Computed values

HfTiCP [P3m1, #156] by DFT (PBEsol) -> heat of formation -0.90 eV per atom
NbHfC2 [P4/mmm, #123] by DFT (PBE) -> heat of formation -0.81 eV per atom
Sn2CuPd [P-3m1, #164] by PET-OMat-S (machine-learned potential) -> heat of formation -0.27 eV per atom
TiWCSi [Pmm2, #25] by PET-OMat-S (machine-learned potential) -> heat of formation -0.18 eV per atom
Li4HCl3 [Pm-3m, #221] by r2SCAN+rVV10 (remark: doubtful: it includes the strain energy of another functional's geometry) -> heat of formation -1.63 eV per atom
ZrTiN2 [R-3m] by PET-OMAD-S (machine-learned potential) -> heat of formation -1.92 eV per atom
NbTi2CN2 [P3m1, #156] by DFT (PBEsol) (remark: doubtful) -> heat of formation -1.43 eV per atom
MoWC [P3m1, #156] by PET-OMat-S (machine-learned potential) -> heat of formation -0.07 eV per atom
PtYAs [F-43m, #216] by DFT (PBEsol) -> heat of formation -1.14 eV per atom
TiAg3 [P4/mmm] by LAK (remark: doubtful: it includes the strain energy of another functional's geometry) -> heat of formation 0.20 eV per atom
HgMg2SeTe2 [I-4m2, #119] by DFT (PBEsol) -> heat of formation -0.70 eV per atom
Zr2CN [R-3m, #166] by rev-vdW-DF2 -> heat of formation -1.56 eV per atom
half-Heusler HfPdSn [F-43m] by PET-OMAD-S (machine-learned potential) -> heat of formation -0.76 eV per atom
TiIn2 [P4/mmm] by DFT (PBE) (remark: doubtful: it includes the strain energy of another functional's geometry) -> heat of formation -0.05 eV per atom
Au2RhSc3 [P-3m1, #164] by BLYP (remark: doubtful: it includes the strain energy of another functional's geometry) -> heat of formation -0.90 eV per atom
TaHf2N3 [P-6m2] by DFT (r2SCAN) -> heat of formation -1.41 eV per atom
TaN (tantalum nitride) [P6_3mc, #186] by DFT (PBE) -> heat of formation -0.74 eV per atom; vs lab value: TaN (phase not stated): formation enthalpy = -58.2 kcal/mol (298 K)
Ti3NbN4 [Cmmm, #65] by DFT (PBEsol) -> heat of formation -1.74 eV per atom
Ag2BaS2 [I4/mmm, #139] by DFT (r2SCAN) -> heat of formation -1.04 eV per atom
AlCoRhTi [P4mm, #99] by DFT (PBE) -> heat of formation -0.73 eV per atom
Cu2Ru [I4/mmm, #139] by PW91 (remark: doubtful: it includes the strain energy of another functional's geometry) -> heat of formation 0.24 eV per atom
ordered Cd0.5Zn0.5O [I4_1/amd, #141] by DFT (PBEsol) -> heat of formation -1.19 eV per atom
RuZrSi [F-43m, #216] by MACE-MPA-0 (machine-learned potential) -> heat of formation -0.41 eV per atom
ordered WGe0.5Si0.5 [P-6m2, #187] by DFT (r2SCAN) -> heat of formation 0.10 eV per atom